DFT results

At the GFN1-xTB (tight binding) level, tetragonal ordered AlP0.5As0.5 in P-4m2 shows a shear modulus (Hill average) of 32.69 GPa, a Young's modulus (Hill average) of 84.71 GPa, an elastic constant C11 of 120.8 GPa, an elastic constant C12 of 31.54 GPa, an elastic constant C13 of 54.82 GPa and an elastic constant C33 of 97.48 GPa.